First-principles data

| Crystal | Symmetry | System | Theory | Remark | Result |
|---|---|---|---|---|---|
| Cu₃La₃Sb₄ | I4̄3d | -1.5% (110) biaxial strain | DFT-PBEsol | - | median energy of the optical transitions 2.094 eV; energy relative to the unstrained cell 5.867 meV/atom; mean in-plane stress, positive in tension -2.668 GPa |
| Cs₃SF | Pm3̄m | - | MS2 | - | median energy of the optical transitions 6.786 eV |
| BiSrCs | P4/nmm | under 2 GPa | HSE06+BSE | - | median energy of the optical transitions 3.249 eV |
| delafossite silver aluminate | R3̄m | uniaxial [112̄0] strain of -0.75% | HLE16 | - | median energy of the optical transitions 6.619 eV |
| CaSrSb₄O₈ | Cm | - | mBJ | - | median energy of the optical transitions 7.645 eV |
| NaGaTe2 | P-4m2 | +1% biaxial strain in the (001) plane, other dimensions held | HLE17 | - | median energy of the optical transitions 4.651 eV |
| Ga3AlSe3S | P3m1 | at 4.5 GPa | r²SCAN+rVV10 | - | median energy of the optical transitions 5.508 eV |
| Sn3PbO8 | Pm | +2% biaxial strain in the (001) plane | DFT (LDA) | - | median energy of the optical transitions 5.617 eV |
| YSF | P4/nmm | on the lattice of NdSF | DFT-PBEsol | - | median energy of the optical transitions 5.683 eV |
| krypton | Fm3̄m | under 2 GPa | rVV10 | - | median energy of the optical transitions 12.04 eV |
| Hg₄Se₃S | Cm | - | r²SCAN+D4 | - | median energy of the optical transitions 4.363 eV |
| alpha-PbO2-type tin dioxide | Pbcn | - | SCAN | - | median energy of the optical transitions 9.566 eV |
| Ga4AlP5 | I-4m2 | at 6 GPa | mBJ | - | median energy of the optical transitions 5.511 eV |
| TiHf₂S₆ | R3̄ | under 2 GPa | r²SCAN+D3(BJ) | - | median energy of the optical transitions 3.550 eV |
| zinc germanium phosphide | Fdd2 | - | DFT-HSE06 | - | median energy of the optical transitions 5.237 eV |
| HgGeS | P3m1 | - | HSE06+BSE | - | median energy of the optical transitions 3.137 eV |
| InAgOS | P2₁/c | - | GAM | doubtful: this method may have relaxed the cell to another structure than the given one | median energy of the optical transitions 5.151 eV |
| HF₃ | P2₁/m | - | rev-vdW-DF2 | - | median energy of the optical transitions 9.622 eV |
| carbon dioxide | R3̄m | under 0.5 GPa | HSE06+BSE | - | median energy of the optical transitions 11.07 eV |
| hexagonal calcium hydride | - | unrelaxed symmetry: Cmcm | r²SCAN+D3(BJ) | - | median energy of the optical transitions 5.802 eV; energy relative to the P63/mmc structure 0.00 meV/atom |
| Al₂Ga₂ZnMgO₈ | Imm2 | -1% (001) biaxial strain | DFT-PBEsol | - | median energy of the optical transitions 10.67 eV; energy relative to the unstrained cell 1.765 meV/atom; mean in-plane stress, positive in tension -2.490 GPa |
| Ag₂GeSTe₂ | Cmc2₁ | under uniaxial strain of +1.6% in the [100] direction, other dimensions fixed | DFT-r2SCAN | - | median energy of the optical transitions 2.881 eV; energy relative to the unstrained cell 1.214 meV/atom; uniaxial stress, positive in tension 0.931 GPa |
| scheelite-type lutetium orthovanadate | - | under uniaxial strain of +3% in the [110] direction, other dimensions fixed | DFT-r2SCAN | - | median energy of the optical transitions 6.760 eV; energy relative to the unstrained cell 7.516 meV/atom; uniaxial stress, positive in tension 7.700 GPa |
| CaZnCdSO6 | R3 | - | DFT-PBEsol | - | median energy of the optical transitions 9.132 eV |
| In₂Ca₃O₆ | I4/mmm | under 12 GPa | r²SCAN-L | - | median energy of the optical transitions 7.803 eV |
| MgCd2Zn2O5 | I-4m2 | -0.8% biaxial strain in the (001) plane | DFT-r2SCAN | - | median energy of the optical transitions 6.339 eV; energy relative to the unstrained cell 0.443 meV/atom; mean in-plane stress, positive in tension -0.625 GPa |
| monoclinic TaBiBa₂O₆ | - | - | DFT-PBEsol | - | median energy of the optical transitions 6.313 eV |
| HfV2WO10 | P4 | - | r²SCANh | - | median energy of the optical transitions 6.528 eV |
| chalcopyrite magnesium silicon arsenide | - | (100) in-plane biaxial strain of -4.5%, no out-of-plane cell relaxation | HLE17 | - | median energy of the optical transitions 5.001 eV |
| pyrite-type GeN2 | Pa-3 | - | DFT-r2SCAN | - | median energy of the optical transitions 8.701 eV |
| Ge₃Si₃C₂ | Pmm2 | - | SCAN | - | median energy of the optical transitions 4.575 eV |
| TiLuNO₂ | Imma | - | TASK | - | median energy of the optical transitions 5.652 eV |